DFT results

1. ordered Si0.5Ge0.5 (Pnma, no. 62), +3% uniaxial strain along [010]: PBE0 calculated band gap 1.2 eV [experiment: Si0.5Ge0.5 (alloy, amorphous): optical gap = 1.45 eV (film, hydrogenated a-Si,Ge:H, about 50 at.% Ge, glow discharge, Tauc plot)]
2. In2GaAlO6 (R3, no. 146), +2% uniaxial strain along [0001]: DFT-PBE energy relative to the unstrained cell 2.533 meV/atom, uniaxial stress, positive in tension 3.983 GPa